Simulation summary

We ran LAK on Ge<sub>2</sub>CuS<sub>3</sub> in P-3m1 and found that its volume per atom is 18 Å3/atom.
When CaInAlF6 in P312 is calculated with PET-MAD-S 1.6 (machine-learned potential), the volume per atom is 17 Å3/atom.
When Y2NiZn in P4/mmm is calculated with SevenNet-l3i5 (machine-learned potential), the bulk modulus K is 67 GPa.
We ran PBEsol on EuCu<sub>2</sub>Si<sub>2</sub> in I4/mmm (pressurized to 16 GPa) and found that its volume per atom is 14 Å3/atom.